DFT results

In experiments on K2Mn(SO4)2(H2O)2 (phase not stated), the formation enthalpy is -743.7 kcal/mol, or -1.697 eV/atom (298 K). According to SCAN, triclinic K₂Mn(SO₄)₂·2H₂O [P1̄] has an energy of formation of -1.67 eV per atom.